{"formula": "ordered SnS0.5Se0.5", "case": "two-dimensional crystal, strained +0.75% along both in-plane axes", "xc": "PBE0@PBE", "computed E_g [eV]": 1.93}
{"formula": "NiAg3O6", "sg": "Cmmm", "xc": "DFT-HSE06", "computed E_g [eV]": 0.00}
{"formula": "C20H18", "sg": "C2", "xc": "DSH", "computed E_g [eV]": 5.38}
{"formula": "CCl3F3Si", "sg": "C2/m", "case": "uniaxial strain ε = +0.8% along [100]", "xc": "SOGGA", "computed E_g [eV]": 6.22}